{"compound": "(0001)-oriented β-Si3N4 with 6.0 NH2 and 6.0 NH surface species per nm²", "system": "loss peak (mostly the scissor of NH2 bonded to Si) in the infrared difference spectrum (after less before, reacting groups only, field normal to the surface, 20 cm-1 line width) of the step N-H* + SiHCl3 → N-SiHCl2* + HCl, cell area 1.5 nm²", "method": "r2SCAN+rVV10", "remark": "not checked against measurements; the product may have lower forms", "lost infrared intensity, normalised to one cell and quoted for a single line of matching height [km/mol]": 30}